DFT-PBEsol predicts that SnIn3Au2Co2 (Pmm2) has a formation enthalpy of 0.0 eV per atom.